## CdHg4Te5 (I-4)
PBEsol+D3 results
G_VRH: 12.10 GPa
VRH Young's modulus: 33.62 GPa
elastic constant C11: 64.28 GPa
elastic constant C12: 41.95 GPa
elastic constant C13: 46.13 GPa
experimental value: Hg0.8Cd0.2Te (alloy, F-43m): Young's modulus = 48.1 GPa (single crystal, (111) face, Bridgman-grown)

## BaCu₂S₂ (Pnma, no. 62), (001) facet, 5.1 Å thick film
DFT (LDA) results
electron affinity: 3.18 eV

## TeSe₂ (C2/m, no. 12), nanosheet, 1L
evGW0@r2SCAN results
theoretical min. direct gap: 3.228 eV

## Ba₆Ga₅O (R-3c, no. 167), neutral barium vacancy defect (Vac_Ba), relative to the pure elements, supercell of 24 atoms
DFT-PBEsol results
defect formation energy: 1.33 eV

## RuCoNi₂Al₄ (P4/mmm, no. 123), neutral aluminum on the cobalt site (Al_Co), simulation box of 32 atoms
DFT-r2SCAN results
density of states within about 0.4 eV of the Fermi energy: 0.286 states/eV per atom
spin polarisation of the electronic states near the Fermi level: 7.60 %
net spin magnetization integrated over the cell: 3.691 μB
largest on-site spin moment: 1.109 μB

## La2Y2Sn2O (I4/mmm), neutral Y vacancy, 35-atom cell, from the pure elements
DFT-HSE06 results
remark: doubtful: it includes the strain energy of another functional's geometry
defect formation energy: 0.76 eV

## YAgTeS (Cmm2, no. 35)
PET-OMat-S (machine-learned potential) results
volume: 25.6 Å3/atom

## MgY₃Ni₈ (Cm, no. 8), neutral yttrium vacancy defect (Vac_Y) (next to 12 Ni and 4 Y), relative to the pure elements, supercell of 36 atoms
DFT (LDA) results
remark: doubtful: it includes the strain energy of another functional's geometry
defect formation energy: 1.97 eV

## Y₃Pd₃Ag₂ (P6₃/mcm, no. 193), (10-11) facet, 8.8 Å thick film
DFT-HSE06 results
theoretical energy band gap: 0.00 eV

## IrRhNi₂Al₄ (R-3m, no. 166), (11-20) facet, 8.3 Å thick film
vdW-DF2 results
density of states within about 0.2 eV of the Fermi energy: 0.424 states/eV per atom

## GaAl3P3As (P3m1), (11-20) surface, 5.8 Å film
DFT-r2SCAN results
surface formation energy: 0.91 J m⁻²

## ScInMnMoO₆ (R3, no. 146)
DFT-r2SCAN results
ΔE_f: -2.38 eV/atom

## Ti₃VCN₃ (R3m, no. 160), (11-20) facet, 4.4 Å thick film
r2SCAN+D3(BJ) results
density of states within about 0.2 eV of the Fermi energy: 0.510 states/eV per atom

## Sc3Ru2IrAl3 (P-62m), (10-10) surface, 17.6 Å film
rev-vdW-DF2 results
density of states within about 0.2 eV of the Fermi energy: 0.582 states/eV per atom

## IrPd₃As₈ (R-3, no. 148)
DFT-HSE06 results
density of states within about 0.4 eV of the Fermi energy: 0.272 states/eV per atom

## ZrIrSn (P-62c, no. 190), manganese at the iridium position (Mn_Ir) (10-fold site), 1 out of 12
DFT-PBEsol results
density of states within about 0.4 eV of the Fermi energy: 0.435 states/eV per atom

## Ag₃CuAl₃ (I4mm, no. 107), lithium at the silver position (Li_Ag) (next to 4 Ag, 5 Al and 4 Cu), 1 out of 15
DFT-r2SCAN results
unit-cell parameter a: 2.953 angstrom
c-axis length: 24.73 angstrom
⟨d_NN⟩ (dopant site, 13-fold coordination): 2.796 angstrom
relative change in mean atomic volume: -0.519 %

## Mg₂NiSi (P6₃/mmc, no. 194), (11-20) facet, 6.1 Å thick film
DFT-r2SCAN results
theoretical energy band gap: 0.00 eV

## BaAuGe (P-6m2, no. 187), (11-20) facet, 4.4 Å thick film
DFT (LDA) results
remark: doubtful: it includes the strain energy of another functional's geometry
surface formation energy: 0.98 J m⁻²

## Nb₅Ru (P4/mmm, no. 123), (110) facet, 6.8 Å thick film
DFT-r2SCAN results
density of states within about 0.2 eV of the Fermi energy: 1.160 states/eV per atom

## Ba2HgAsSb (P21/m), (100) surface, 15.3 Å film
DFT-HSE06 results
surface formation energy: 0.28 J m⁻²

## SrGa₅ (P6/mmm, no. 191), (11-20) facet, 6.8 Å thick film
optB88-vdW results
remark: doubtful: it includes the strain energy of another functional's geometry
surface formation energy: 0.64 J m⁻²

## Cr4AgZnS8 (I-4m2), neutral Ag-on-Cr antisite, 28-atom cell, from the pure elements
DFT-HSE06 results
remark: doubtful: it includes the strain energy of another functional's geometry
defect formation energy: 4.33 eV

## Rh₈PbGe₅Si₂ (Pm, no. 6), dopants far apart
DFT-r2SCAN results
density of states within about 0.4 eV of the Fermi energy: 0.433 states/eV per atom
defect–defect interaction energy (negative if attractive): -0.114 eV